Computed values

r2SCAN meta-GGA predicts that As1 Cu1 F7 in Imma, No. 74 has a highest phonon frequency of 788 cm-1, a highest longitudinal phonon frequency at gamma of 788 cm-1, a mean phonon frequency of 328 cm-1, a Debye temperature of the mean phonon frequency of 629 K, a widest phonon gap of 56 cm-1 and a zero point energy of 61.0 meV/atom.